Simulation summary

Within HSE12s, the (110) surface of PbCO2Cl in C2/m (8.3 Å film) is found to have a calculated energy band gap of 4.62 eV. Cd4AsSe2I in No. 121 was studied in hybrid DFT (HSE06), where its calculated energy band gap equals 1.22 eV. NaTl2CrCl6 (10-10) in No. 164 (17.9 Å film) was studied in hybrid DFT (HSE06), where its calculated energy band gap equals 3.89 eV. Within DFT (r2SCAN), BaCu8P4 (100) in No. 2 (5.0 Å film) is found to have a calculated energy band gap of 0.00 eV.